Sr2FeCrO6 in P1 by r²SCAN+U -> stiffness matrix element C24 -5.6 GPa, stiffness matrix element C25 5.5 GPa, stiffness matrix element C26 16.4 GPa, stiffness matrix element C34 -6.7 GPa, stiffness matrix element C35 2.6 GPa, stiffness matrix element C36 21.0 GPa
Ba4I2SSe in P2/m, no. 10 by r²SCAN+rVV10 -> stiffness matrix element C11 57.9 GPa, stiffness matrix element C12 17.6 GPa, stiffness matrix element C13 28.1 GPa, stiffness matrix element C22 58.4 GPa, stiffness matrix element C23 28.2 GPa, stiffness matrix element C33 44.8 GPa
MgNb2Co3Bi3 in Cc by r²SCAN -> stiffness matrix element C46 12.5 GPa
Y3Pd2Au in P21/m by r²SCAN -> stiffness matrix element C46 0.1 GPa
Cu2ZrTeSeS in C2/m by r²SCAN -> stiffness matrix element C44 16.4 GPa, stiffness matrix element C55 18.2 GPa, stiffness matrix element C66 20.6 GPa, stiffness matrix element C15 13.0 GPa, stiffness matrix element C25 5.9 GPa, stiffness matrix element C35 5.8 GPa
FeAlF6 in R-3 by r²SCAN+U -> stiffness matrix element C15 -6.6 GPa
B2CCo2Sc in I4/mmm, no. 139 by r²SCAN -> stiffness matrix element C11 325 GPa, stiffness matrix element C12 177 GPa, stiffness matrix element C13 123 GPa, stiffness matrix element C33 408 GPa, stiffness matrix element C44 70.0 GPa, stiffness matrix element C66 155 GPa
C2H7FeO8P in P21/c, no. 14 by r²SCAN+U+rVV10 -> stiffness matrix element C46 3.9 GPa